First-principles data

Ba₃HfV₂O₉ in C2, #5, at 600 K
functional: r²SCAN+U
lattice heat conductivity: 2.8 W/(m·K)
isotope-pure lattice thermal conductivity (LTC): 2.8 W/(m·K)
lattice thermal conductivity κL for 100 nm grains: 2.3 W/(m·K)
phonon thermal diffusivity: 0.93 mm²/s
volumetric heat capacity at constant volume: 2.96 MJ/(m³ K)
heat-capacity-weighted phonon–phonon linewidth in per cent of frequency: 5.0

NaLi₂LaP₂ in P3̄m1, #164, at 600 K
functional: r2SCAN meta-GGA
lattice heat conductivity: 1.4 W/(m·K)
isotope-pure lattice thermal conductivity (LTC): 1.4 W/(m·K)
lattice thermal conductivity κL for 100 nm grains: 1.2 W/(m·K)
phonon thermal diffusivity: 0.69 mm²/s
volumetric heat capacity at constant volume: 2.10 MJ/(m³ K)
heat-capacity-weighted phonon–phonon linewidth in per cent of frequency: 6.0

CsNdTe₂ in R3̄m, #166, at 300 K
functional: r²SCAN+rVV10
phonon thermal conductivity along the a axis: 2.1 W/(m·K)
κ_lat (b axis): 2.1 W/(m·K)
LTC along the c-axis: 1.8 W/(m·K)

InAsSe in Pnma, #62, at 300 K
functional: r²SCAN+rVV10
phonon thermal conductivity along the a axis: 4.2 W/(m·K)
κ_lat (b axis): 11 W/(m·K)
LTC along the c-axis: 0.95 W/(m·K)

SrMg(SO4)2 in R-3, at 600 K
functional: r2SCAN meta-GGA
lattice heat conductivity: 1.3 W/(m·K)
isotope-pure lattice thermal conductivity (LTC): 1.3 W/(m·K)
lattice thermal conductivity κL for 100 nm grains: 1.2 W/(m·K)
phonon thermal diffusivity: 0.43 mm²/s
volumetric heat capacity at constant volume: 3.02 MJ/(m³ K)
heat-capacity-weighted phonon–phonon linewidth in per cent of frequency: 6.6

Al4SnS7 in Pmn21, at 600 K
functional: r2SCAN meta-GGA
lattice heat conductivity: 1.8 W/(m·K)
isotope-pure lattice thermal conductivity (LTC): 1.8 W/(m·K)
lattice thermal conductivity κL for 100 nm grains: 1.3 W/(m·K)
phonon thermal diffusivity: 1.1 mm²/s
volumetric heat capacity at constant volume: 1.66 MJ/(m³ K)
heat-capacity-weighted phonon–phonon linewidth in per cent of frequency: 2.9

CaGeF in R3̄m, #166, at 600 K
functional: r2SCAN meta-GGA
phonon thermal conductivity along the a axis: 2.1 W/(m·K)
κ_lat (b axis): 2.1 W/(m·K)
LTC along the c-axis: 2.0 W/(m·K)

Ba2Ni3O8 in C2/m, at 600 K
functional: r²SCAN+U
phonon thermal conductivity along the a axis: 3.3 W/(m·K)
κ_lat (b axis): 4.4 W/(m·K)
LTC along the c-axis: 5.6 W/(m·K)